Calculated properties

Within collision-limit rate theory on ωB97M-V//ωB97X-D3(BJ), the gas-phase ligand exchange ZrF4 + TiCl4 → ZrClF3 + TiCl3F (remark: not checked against measurements; no saddle was found, and the real rate may be far lower) is found to have a base-10 logarithm of an upper limit to the limiting high-pressure rate constant k_∞ in cm³ molecule⁻¹ s⁻¹ at 100 °C of -9.6, a base-10 logarithm of an upper limit to the limiting high-pressure rate constant k_∞ in cm³ molecule⁻¹ s⁻¹ at 200 °C of -9.6, a base-10 logarithm of an upper limit to the limiting high-pressure rate constant k_∞ in cm³ molecule⁻¹ s⁻¹ at 300 °C of -9.5 and a base-10 logarithm of an upper limit to the limiting high-pressure rate constant k_∞ in cm³ molecule⁻¹ s⁻¹ at 400 °C of -9.5.
the gas-phase reaction Rh(CH3O)Cl2 + CH3OH → Rh(CH3O)2Cl + HCl was studied in collision-limit rate theory on CCSD(T)//ωB97X-D3(BJ) (remark: the same calculation in ωB97M-V missed its lab check on rates; no saddle was found, and the real rate may be far lower), where its base-10 logarithm of an upper limit to the limiting high-pressure rate constant k_∞ in cm³ molecule⁻¹ s⁻¹ at 100 °C equals -13.9, its base-10 logarithm of an upper limit to the limiting high-pressure rate constant k_∞ in cm³ molecule⁻¹ s⁻¹ at 200 °C equals -13.2, its base-10 logarithm of an upper limit to the limiting high-pressure rate constant k_∞ in cm³ molecule⁻¹ s⁻¹ at 300 °C equals -12.7 and its base-10 logarithm of an upper limit to the limiting high-pressure rate constant k_∞ in cm³ molecule⁻¹ s⁻¹ at 400 °C equals -12.3.
Within collision-limit rate theory on PBE0-D3(BJ)//ωB97X-D3(BJ), the gas-phase protolysis AlH2F + H2 → AlH3 + HF (remark: the same calculation in ωB97M-V missed its lab check on rates; no saddle was found, and the real rate may be far lower) is found to have a base-10 logarithm of an upper limit to the limiting high-pressure rate constant k_∞ in cm³ molecule⁻¹ s⁻¹ at 100 °C of -32.4, a base-10 logarithm of an upper limit to the limiting high-pressure rate constant k_∞ in cm³ molecule⁻¹ s⁻¹ at 200 °C of -27.3, a base-10 logarithm of an upper limit to the limiting high-pressure rate constant k_∞ in cm³ molecule⁻¹ s⁻¹ at 300 °C of -24.1 and a base-10 logarithm of an upper limit to the limiting high-pressure rate constant k_∞ in cm³ molecule⁻¹ s⁻¹ at 400 °C of -21.8.
Within collision-limit rate theory on CCSD(T)//ωB97X-D3(BJ), ScCl3 + GeH4 → ScHCl2 + GeH3Cl (gas-phase ligand exchange) (remark: not checked against measurements; no saddle was found, and the real rate may be far lower) is found to have a base-10 logarithm of an upper limit to the limiting high-pressure rate constant k_∞ in cm³ molecule⁻¹ s⁻¹ at 100 °C of -30.7, a base-10 logarithm of an upper limit to the limiting high-pressure rate constant k_∞ in cm³ molecule⁻¹ s⁻¹ at 200 °C of -25.8, a base-10 logarithm of an upper limit to the limiting high-pressure rate constant k_∞ in cm³ molecule⁻¹ s⁻¹ at 300 °C of -22.6 and a base-10 logarithm of an upper limit to the limiting high-pressure rate constant k_∞ in cm³ molecule⁻¹ s⁻¹ at 400 °C of -20.3.
TaH3I2 + AlH3 → TaH4I + AlH2I (gas-phase ligand exchange) was studied in collision-limit rate theory on r2SCAN-D4//ωB97X-D3(BJ) (remark: not checked against measurements; no saddle was found, and the real rate may be far lower; one step's saddle wasn't found in DFT; the pair may be trapped as a complex), where its base-10 logarithm of an upper limit to the limiting high-pressure rate constant k_∞ in cm³ molecule⁻¹ s⁻¹ at 100 °C equals -15.0, its base-10 logarithm of an upper limit to the limiting high-pressure rate constant k_∞ in cm³ molecule⁻¹ s⁻¹ at 200 °C equals -13.6, its base-10 logarithm of an upper limit to the limiting high-pressure rate constant k_∞ in cm³ molecule⁻¹ s⁻¹ at 300 °C equals -12.6 and its base-10 logarithm of an upper limit to the limiting high-pressure rate constant k_∞ in cm³ molecule⁻¹ s⁻¹ at 400 °C equals -12.0.
Within collision-limit rate theory on ωB97M-V//ωB97X-D3(BJ), the SiH2N(CH3)2 + HBr abstraction channel of the gas-phase Br + SiH3N(CH3)2 reaction (remark: no saddle was found, and the real rate may be far lower) is found to have a base-10 logarithm of an upper limit to the limiting high-pressure rate constant k_∞ in cm³ molecule⁻¹ s⁻¹ at 100 °C of -10.5, a base-10 logarithm of an upper limit to the limiting high-pressure rate constant k_∞ in cm³ molecule⁻¹ s⁻¹ at 200 °C of -10.0, a base-10 logarithm of an upper limit to the limiting high-pressure rate constant k_∞ in cm³ molecule⁻¹ s⁻¹ at 300 °C of -9.8 and a base-10 logarithm of an upper limit to the limiting high-pressure rate constant k_∞ in cm³ molecule⁻¹ s⁻¹ at 400 °C of -9.6.
ScCl3 + In(CH3)3 → Sc(CH3)Cl2 + In(CH3)2Cl (gas-phase ligand exchange) was studied in collision-limit rate theory on r2SCAN-D4//ωB97X-D3(BJ) (remark: not checked against measurements; no saddle was found, and the real rate may be far lower; the pair may be trapped as a complex), where its base-10 logarithm of an upper limit to the limiting high-pressure rate constant k_∞ in cm³ molecule⁻¹ s⁻¹ at 100 °C equals -16.3, its base-10 logarithm of an upper limit to the limiting high-pressure rate constant k_∞ in cm³ molecule⁻¹ s⁻¹ at 200 °C equals -14.7, its base-10 logarithm of an upper limit to the limiting high-pressure rate constant k_∞ in cm³ molecule⁻¹ s⁻¹ at 300 °C equals -13.6 and its base-10 logarithm of an upper limit to the limiting high-pressure rate constant k_∞ in cm³ molecule⁻¹ s⁻¹ at 400 °C equals -12.8.
Within collision-limit rate theory on PBE0-D3(BJ)//ωB97X-D3(BJ), TaHF4 + BH3 → TaH2F3 + BH2F (gas-phase ligand exchange) (remark: not checked against measurements; no saddle was found, and the real rate may be far lower; the pair may be trapped as a complex) is found to have a base-10 logarithm of an upper limit to the limiting high-pressure rate constant k_∞ in cm³ molecule⁻¹ s⁻¹ at 100 °C of -13.3, a base-10 logarithm of an upper limit to the limiting high-pressure rate constant k_∞ in cm³ molecule⁻¹ s⁻¹ at 200 °C of -12.3, a base-10 logarithm of an upper limit to the limiting high-pressure rate constant k_∞ in cm³ molecule⁻¹ s⁻¹ at 300 °C of -11.6 and a base-10 logarithm of an upper limit to the limiting high-pressure rate constant k_∞ in cm³ molecule⁻¹ s⁻¹ at 400 °C of -11.2.
the gas-phase protolysis Co(Me-amd)2 + HI → Co(Me-amd)I + HMe-amd (HMe-amd: N,N'-dimethylacetamidine, Me-amd: N,N'-dimethylacetamidinate) was studied in collision theory for hard spheres 5 Å across (remark: not checked against measurements; no saddle was found, and the real rate may be far lower), where its base-10 logarithm of an upper limit to the limiting high-pressure rate constant k_∞ in cm³ molecule⁻¹ s⁻¹ at 100 °C equals -9.6, its base-10 logarithm of an upper limit to the limiting high-pressure rate constant k_∞ in cm³ molecule⁻¹ s⁻¹ at 200 °C equals -9.6, its base-10 logarithm of an upper limit to the limiting high-pressure rate constant k_∞ in cm³ molecule⁻¹ s⁻¹ at 300 °C equals -9.5 and its base-10 logarithm of an upper limit to the limiting high-pressure rate constant k_∞ in cm³ molecule⁻¹ s⁻¹ at 400 °C equals -9.5.
the gas-phase reaction Hf(N(CH3)2)4 + HI → Hf(N(CH3)2)3I + HN(CH3)2 was studied in collision theory for hard spheres 5 Å across (remark: not checked against measurements; no saddle was found, and the real rate may be far lower), where its base-10 logarithm of an upper limit to the limiting high-pressure rate constant k_∞ in cm³ molecule⁻¹ s⁻¹ at 100 °C equals -9.6, its base-10 logarithm of an upper limit to the limiting high-pressure rate constant k_∞ in cm³ molecule⁻¹ s⁻¹ at 200 °C equals -9.6, its base-10 logarithm of an upper limit to the limiting high-pressure rate constant k_∞ in cm³ molecule⁻¹ s⁻¹ at 300 °C equals -9.5 and its base-10 logarithm of an upper limit to the limiting high-pressure rate constant k_∞ in cm³ molecule⁻¹ s⁻¹ at 400 °C equals -9.5.
the gas-phase reaction TiH2I2 + H2 → TiH3I + HI was studied in collision-limit rate theory on CCSD(T)//ωB97X-D3(BJ) (remark: the same calculation in ωB97M-V missed its lab check on rates; no saddle was found, and the real rate may be far lower), where its base-10 logarithm of an upper limit to the limiting high-pressure rate constant k_∞ in cm³ molecule⁻¹ s⁻¹ at 100 °C equals -36.0, its base-10 logarithm of an upper limit to the limiting high-pressure rate constant k_∞ in cm³ molecule⁻¹ s⁻¹ at 200 °C equals -30.1, its base-10 logarithm of an upper limit to the limiting high-pressure rate constant k_∞ in cm³ molecule⁻¹ s⁻¹ at 300 °C equals -26.3 and its base-10 logarithm of an upper limit to the limiting high-pressure rate constant k_∞ in cm³ molecule⁻¹ s⁻¹ at 400 °C equals -23.6.
Within collision-limit rate theory on r2SCAN-D4//ωB97X-D3(BJ), the gas-phase oxidative addition NbHCp2 + SiH2Cl2 → NbH(SiH2Cl)Cp2Cl (remark: the same calculation in ωB97M-V missed its lab check on rates; no saddle was found, and the real rate may be far lower; needs a change of spin, so may be far slower; may be far slower at low pressure; an atom bridges the metal and another atom in the product) is found to have an upper limit on log10 of the high-pressure limiting rate coefficient in cm³ molecule⁻¹ s⁻¹ for the singlet channel at 100 °C of -9.6, an upper limit on log10 of the high-pressure limiting rate coefficient in cm³ molecule⁻¹ s⁻¹ for the singlet channel at 200 °C of -9.5, an upper limit on log10 of the high-pressure limiting rate coefficient in cm³ molecule⁻¹ s⁻¹ for the singlet channel at 300 °C of -9.5 and an upper limit on log10 of the high-pressure limiting rate coefficient in cm³ molecule⁻¹ s⁻¹ for the singlet channel at 400 °C of -9.5.
Within collision theory for hard spheres 5 Å across, the gas-phase ligand exchange between Sc(N(CH3)2)3 and SiH2Cl2 giving Sc(N(CH3)2)2Cl and SiH2ClN(CH3)2 (remark: not checked against measurements; no saddle was found, and the real rate may be far lower) is found to have a base-10 logarithm of an upper limit to the limiting high-pressure rate constant k_∞ in cm³ molecule⁻¹ s⁻¹ at 100 °C of -9.6, a base-10 logarithm of an upper limit to the limiting high-pressure rate constant k_∞ in cm³ molecule⁻¹ s⁻¹ at 200 °C of -9.5, a base-10 logarithm of an upper limit to the limiting high-pressure rate constant k_∞ in cm³ molecule⁻¹ s⁻¹ at 300 °C of -9.5 and a base-10 logarithm of an upper limit to the limiting high-pressure rate constant k_∞ in cm³ molecule⁻¹ s⁻¹ at 400 °C of -9.4.
RuH2Cl2 + AlH3 → RuH3Cl + AlH2Cl (gas-phase ligand exchange) was studied in collision theory for hard spheres 5 Å across (remark: not checked against measurements; no saddle was found, and the real rate may be far lower; needs a change of spin, so may be far slower; the pair may be trapped as a complex), where its upper limit on log10 of the high-pressure limiting rate coefficient in cm³ molecule⁻¹ s⁻¹ for the singlet channel at 100 °C equals -9.4, its upper limit on log10 of the high-pressure limiting rate coefficient in cm³ molecule⁻¹ s⁻¹ for the singlet channel at 200 °C equals -9.3, its upper limit on log10 of the high-pressure limiting rate coefficient in cm³ molecule⁻¹ s⁻¹ for the singlet channel at 300 °C equals -9.3 and its upper limit on log10 of the high-pressure limiting rate coefficient in cm³ molecule⁻¹ s⁻¹ for the singlet channel at 400 °C equals -9.2.
Zr(CH3)2Cl2 + Al(CH3)3 → Zr(CH3)3Cl + Al(CH3)2Cl (gas-phase ligand exchange) was studied in collision-limit rate theory on PBE0-D3(BJ)//ωB97X-D3(BJ) (remark: not checked against measurements; no saddle was found, and the real rate may be far lower), where its base-10 logarithm of an upper limit to the limiting high-pressure rate constant k_∞ in cm³ molecule⁻¹ s⁻¹ at 100 °C equals -13.9, its base-10 logarithm of an upper limit to the limiting high-pressure rate constant k_∞ in cm³ molecule⁻¹ s⁻¹ at 200 °C equals -12.8, its base-10 logarithm of an upper limit to the limiting high-pressure rate constant k_∞ in cm³ molecule⁻¹ s⁻¹ at 300 °C equals -12.1 and its base-10 logarithm of an upper limit to the limiting high-pressure rate constant k_∞ in cm³ molecule⁻¹ s⁻¹ at 400 °C equals -11.5.
Within collision theory for hard spheres 5 Å across, HBr oxidative addition to [Ru(dmbd)(CO)2] forming [RuH(dmbd)Br(CO)2] in the gas phase (dmbd: 2,3-dimethylbutadiene) (remark: not checked against measurements; no saddle was found, and the real rate may be far lower; may be far slower at low pressure) is found to have a base-10 logarithm of an upper limit to the limiting high-pressure rate constant k_∞ in cm³ molecule⁻¹ s⁻¹ at 100 °C of -9.5, a base-10 logarithm of an upper limit to the limiting high-pressure rate constant k_∞ in cm³ molecule⁻¹ s⁻¹ at 200 °C of -9.5, a base-10 logarithm of an upper limit to the limiting high-pressure rate constant k_∞ in cm³ molecule⁻¹ s⁻¹ at 300 °C of -9.5 and a base-10 logarithm of an upper limit to the limiting high-pressure rate constant k_∞ in cm³ molecule⁻¹ s⁻¹ at 400 °C of -9.4.